Crystal	Space group	System	Functional	Remark	E_form [eV per atom]	measured
InAlO3 (indium aluminum oxide)	R3c	-	PBE	-	-2.19	-
monoclinic K2SnCl6	-	-	PET-OMat-S (machine-learned potential)	-	-1.66	K2SnCl6 (Fm-3m): formation enthalpy -1518 kJ/mol (single crystal, 298 K)
HfGeSi4N8	Pm	-	r2SCAN	-	-1.07	-
CdSiCS	P3m1	-	PBEsol	-	0.54	-
LiAg2PS4	I-42m	-	PBE	doubtful: it includes the strain energy of another functional's geometry	-0.43	-
Ti3V2N5 (titanium vanadium nitride)	Immm	-	PBEsol	-	-1.65	-
18R-ZnS	-	started as R3m (form 1)	PW91	doubtful: it includes the strain energy of another functional's geometry	-0.85	ZnS (zincblende, F-43m): formation enthalpy -206 kJ/mol (298.15 K)
KLaTi2O6 (potassium lanthanum titanium oxide)	Amm2	-	PBEsol	-	-3.19	-
Ba3LaSi8	Cmmm	-	SevenNet-l3i5 (machine-learned potential)	-	-0.40	-
LaAlPb intermetallic	I41md	-	rev-vdW-DF2	-	-0.37	-
BAlAsBi	P3m1	-	PBE	-	0.19	-
GaBSb2	R3m	-	PBE	-	0.27	-
Cs2AgCoF6 (cesium silver cobalt fluoride)	Fm-3m	-	PBEsol	-	-2.07	-
SnSiO4	I-4	-	r2SCAN	-	-2.18	-
ordered Hf0.5Zr0.5O2	P-4m2	-	RPBE	doubtful: it includes the strain energy of another functional's geometry	-3.26	-
SnS2 (tin sulfide)	-	isolated sheet	SCAN	-	-0.44	-
Na3TlF6 (sodium thallium fluoride)	Fm-3m	-	SevenNet-0 (machine-learned potential)	-	-2.26	-
VTaNbC3	C2/m	C2/m order with 56% unlike pairs	PBEsol	-	-0.58	-
beta-Sn3N4	-	-	SevenNet-0+D3(BJ) (machine-learned potential)	-	0.14	-
B4AsPN2	P-42m	-	PBEsol	-	-0.18	-
NbSeTe	R3m	-	r2SCAN+rVV10	doubtful: it includes the strain energy of another functional's geometry	-0.72	-
AgPb3 intermetallic	P63/mmc	-	MACE-MPA-0 (machine-learned potential)	-	0.09	-
ordered ZnS0.25Se0.75	Pmm2	-	PBEsol	doubtful: it includes the strain energy of another functional's geometry	-0.37	-
ordered MgGe0.5Si0.5N2	P21	-	PBEsol	-	-1.02	-